Computed values

[r²SCAN] GdAuAs2 in Pnma, #62: enthalpy of formation = -0.82 eV atom⁻¹
[r²SCAN shifted to the HSE06 gap] hexagonal BaTcO3: optical absorption edge at 1 μm⁻¹ (direct transitions only) = 3.03 eV, calculated blueshift of the absorption onset from the bandgap = 0.14 eV, optical absorption edge at 10 μm⁻¹ (direct transitions only) = 3.09 eV, absorption coefficient at 589 nm from direct transitions = 0.00 per μm, maximum theoretical PV efficiency for a 0.5-micrometer-thick absorber (direct absorption only) = 4.1 %
[r²SCAN+U] Ca2NiRhO6 in P21/c, #14: atomic volume = 11.2 A^3/atom
[r²SCAN] CaAu2Sb in Pmmm, #47: magnitude of the Sb quadrupole coupling constant = 223 MHz, highest NQR transition frequency for Sb = 62.8 MHz
[r²SCAN] SrCaSi in P4/nmm: ratio of bulk to shear moduli (K/G) = 1.66, longitudinal sound velocity = 4.76 km/s, shear-wave speed cs = 2.75 km/s, Debye-averaged speed of sound = 3.05 km/s, Debye temp. = 289 K, minimum lattice contribution to the thermal conductivity = 0.57 W/m-K
[r²SCAN+rVV10] RbHg2BSe4 in I222, #23: splitting of the top two valence bands = 0.27 eV
[r²SCAN] Sr6Cr2RuO12 in P-1, #2, 99Ru Mössbauer spectroscopy: isomer shift at Ru nuclei with respect to a metallic Ru absorber = 0.02 mm/s, Ru quadrupole coupling constant = -0.12 mm/s, Vzz(Ru) = -1.51 ×10²¹ V/m², quadrupole asymmetry parameter for ruthenium = 0.39
[r²SCAN] Y3Pd2Zn7 in R-3m: average imaginary part of the interband relative permittivity (800–2500 nm) = 49
[r²SCAN] Th2Zn17-type Sm2Zn17: maximum ρλ over the transport axes = 20.9 ×10⁻¹⁶ Ω m²
[r²SCAN+rVV10 shifted to the HSE06 gap] Zr2SeS3 in Pmn21, #31: refractive index for 589 nm light polarised parallel to the a-axis = 4.08, b-axis refractive index at 589 nm = 4.06, n (E ∥ c, λ = 589 nm) = 2.99
[r²SCAN] CaPtF6 in C2/m, #12: number of 5d electrons per platinum atom in filled states = 7.3, centre of gravity of the occupied Pt 5d states with respect to the top of the valence band = -3.13 eV, number of 2p electrons per fluorine atom in filled states = 5.6, centre of gravity of the occupied F 2p states with respect to the top of the valence band = -3.39 eV
[r²SCAN shifted to the HSE06 gap] CaAgRuF6 in P42nm, #102: calculated blueshift of the absorption onset from the bandgap = 0.09 eV, optical absorption edge at 10 μm⁻¹ (direct transitions only) = 4.60 eV, absorption coefficient at 589 nm from direct transitions = 0.00 per μm, maximum theoretical PV efficiency for a 0.5-micrometer-thick absorber (direct absorption only) = 1.5 %
[r²SCAN+rVV10] Tl3ThSb3Se8 in R-3m, #166: number of 5s electrons per antimony atom in filled states = 1.9, centre of gravity of the occupied Sb 5s states with respect to the top of the valence band = -8.43 eV, number of 5p electrons per antimony atom in filled states = 2.4, number of 4p electrons per selenium atom in filled states = 4.5, centre of gravity of the occupied Se 4p states with respect to the top of the valence band = -2.64 eV
[r²SCAN+rVV10] Rb3Bi5Cu2S10 in Pnnm, #58: C44 = 17.7 GPa, C55 = 28.7 GPa, C66 = 16.5 GPa
[r²SCAN] Rb5ErMo4O16 in P2/c: Mo–O nearest-neighbor distance = 1.74 Å, Er–O nearest-neighbor distance = 2.21 Å, Rb–O nearest-neighbor distance = 2.74 Å
[r²SCAN+rVV10] CoPt2Te6 in C2/m, #12: DOS at EF with SOC = 0.22 per eV per atom
[r²SCAN shifted to the HSE06 gap] Na4CeNp3S8 in R-3m: n⊥c (λ = 589 nm) = 2.98, n (E ∥ c, λ = 589 nm) = 2.31
[r²SCAN] BaAu2F12 in P-43m, #215: pressure derivative of the band gap = -26.8 meV/GPa, calculated slope of Eg versus the natural logarithm of volume = 0.56 eV, calculated volume deformation potential of the minimum direct band gap = 0.56 eV, hydrostatic bulk modulus = 21.0 GPa
[r²SCAN] Ba2PtAg in P21/m: reflectivity (450 nm) = 38 %, reflectivity (550 nm) = 39 %, reflectivity (633 nm) = 44 %, reflectivity (650 nm) = 45 %
[r²SCAN] Ni2CuZn in I4/mmm, #139: maximum ρλ over the transport axes = 8.55 ×10⁻¹⁶ Ω m²
[r²SCAN] CrCuAl2 in P4/mmm, #123: maximum spin moment within an atomic sphere = 2.79 Bohr magnetons
[r²SCAN] Sc3MoRu4 in R-3m, #166: Mo–Ru nearest-neighbor distance = 2.62 Å, Sc–Ru nearest-neighbor distance = 2.66 Å
[r²SCAN] Cs4Rb3AgF8 in C2/m: enthalpy of formation = -2.61 eV atom⁻¹
[r²SCAN+U] Cs2MnW3O12 in R-3m, #166: atomic volume = 14.6 A^3/atom
[r²SCAN] Ca3Ni2Pd7 in R-3m, #166: Ni–Pd nearest-neighbor distance = 2.52 Å, shortest Pd–Pd distance = 2.67 Å, Ca–Pd nearest-neighbor distance = 3.09 Å, Ca–Ni nearest-neighbor distance = 3.10 Å
[r²SCAN+U] Ba3FeO5 in Pnma, #62: pressure derivative of the band gap = -32.7 meV/GPa, calculated slope of Eg versus the natural logarithm of volume = 2.13 eV, calculated volume deformation potential of the minimum direct band gap = 1.98 eV, volume scaling exponent of the magnetic moment = 0.04, hydrostatic bulk modulus = 65.0 GPa
[r²SCAN] CaPt2Cu3 in P6/mmm: Vzz(Ca) = 5.34 ×10²¹ V/m², quadrupole asymmetry parameter for calcium = 0.00, magnitude of the Ca quadrupole coupling constant = 5.27 MHz, highest NQR transition frequency for Ca = 1.13 MHz, Vzz(Cu) = 4.94 ×10²¹ V/m², quadrupole asymmetry parameter for copper = 0.10
[r²SCAN] Sr12MgGa6 in Im-3, #204: shortest Ga–Ga distance = 2.47 Å, Sr–Ga nearest-neighbor distance = 3.21 Å, Sr–Mg nearest-neighbor distance = 4.10 Å
[r²SCAN+rVV10] KNa2SbCl6 in R3, #146: mean K Bader volume = 21.3 Å^3, mean Na Bader volume = 9.2 Å^3, mean Sb Bader volume = 19.4 Å^3, mean Cl Bader volume = 35.2 Å^3
[r²SCAN+U] Sr3FeNb2O9 in P-1, #2: magnetization M = 0.00 μB per atom
[r²SCAN+rVV10] InZr2S4 in P2/m, #10: absorptive part of the interband relative permittivity at 0.5 eV = 3.5, absorptive part of the interband relative permittivity at 0.75 eV = 0.71, absorptive part of the interband relative permittivity at 1 eV = 0.60, absorptive part of the interband relative permittivity at 1.25 eV = 1.3, absorptive part of the interband relative permittivity at 1.5 eV = 2.6, absorptive part of the interband relative permittivity at 2 eV = 3.4
[r²SCAN+rVV10] Y(OH)2Cl in P21/m, #11: hole DOS mass mdh = 2.1 mₑ, NV (300 K) = 7.9e+19 per cm³, splitting of the top two valence bands = 0.11 eV